Calculated properties

| formula | system | functional | remark | energy relative to 0.875 perovskite BaTiO3 + 0.125 perovskite BiScO3 [meV per formula unit] |
|---|---|---|---|---|
| Bi/Sc co-doped BaTiO3 perovskite (1 Bi replacing Ba and 1 Sc replacing Ti per 8 f.u.) | one quasi-random cell, stress-free | HSE06 on r2SCAN+rVV10 geometries | not checked against measurements | 7.8 |